Simulation summary

Q: What does PBEsol give for Cs2MoOF5 in I4mm?
A: The shear modulus (Hill average) is 5.52 GPa, the Young's modulus (Hill average) is 14.71 GPa, the elastic constant C11 is 23.08 GPa, the elastic constant C12 is 11.09 GPa, the elastic constant C13 is 10.79 GPa and the elastic constant C33 is 20.49 GPa.

Q: What does GFN1-xTB (tight binding) give for In6NP3As2 in Cm, no. 8?
A: The shear modulus (Hill average) is 18.92 GPa, the Young's modulus (Hill average) is 51.25 GPa, the Poisson's ratio (Hill average) is 0.354 and the Vickers hardness (empirical estimate) is 2.857 GPa.

Q: What does PET-OMat-S (machine-learned potential) give for Ga2B3N3As2 in Cm, no. 8?
A: The shear modulus (Hill average) is 80.31 GPa, the Young's modulus (Hill average) is 205.8 GPa and the Poisson's ratio (Hill average) is 0.281.

Q: What does PET-OMAD-S (machine-learned potential) give for ZrTaIr2 in P4/mmm, no. 123?
A: The shear modulus (Hill average) is 74.84 GPa, the Young's modulus (Hill average) is 201.8 GPa, the elastic constant C11 is 337.2 GPa, the elastic constant C12 is 129.8 GPa, the elastic constant C13 is 178.1 GPa and the elastic constant C33 is 357.3 GPa.

Q: What does PET-OMAD-S (machine-learned potential) give for W3Mo5 in Pmm2?
A: The shear modulus (Hill average) is 103.3 GPa, the Young's modulus (Hill average) is 275.2 GPa and the Poisson's ratio (Hill average) is 0.332.

Task: estimate the MACE-MPA-0 (machine-learned potential) result for NaLi3NpO5 in Cm, no. 8.
Answer: shear modulus (Hill average) 28.78 GPa, Young's modulus (Hill average) 74.86 GPa, highest zone-centre vibration of the computed cell 659.4 cm⁻¹, energy of mixing from Na4NpO5 and Li4NpO5 in the I4/m structure 24.08 meV/atom, Poisson's ratio (Hill average) 0.301 and longitudinal speed of sound in a polycrystal 4.365 km/s

Task: estimate the MACE-MPA-0 (machine-learned potential) result for CsRbNp2Cu2S6 in Amm2, no. 38.
Answer: shear modulus (Hill average) 18.29 GPa, Young's modulus (Hill average) 45.47 GPa, highest zone-centre vibration of the computed cell 271.3 cm⁻¹, energy of mixing from CsNpCuS3 and RbNpCuS3 in the Cmcm structure 1.756 meV/atom, Poisson's ratio (Hill average) 0.243 and longitudinal speed of sound in a polycrystal 3.181 km/s

Task: estimate the PET-OMat-S (machine-learned potential) result for RbLiCdTe2 in I-4m2, no. 119.
Answer: shear modulus (Hill average) 7.86 GPa, Young's modulus (Hill average) 20.49 GPa, Poisson's ratio (Hill average) 0.304, longitudinal speed of sound in a polycrystal 2.477 km/s, transverse speed of sound in a polycrystal 1.313 km/s and elastic Debye temperature 135.5 K